romarchite (SnO), P substituting for O (P_O) by r2SCAN+rVV10 => P–Sn nearest-neighbour bond length for charge -1 2.49 Å, P off-site displacement, q = -1 0.44 Å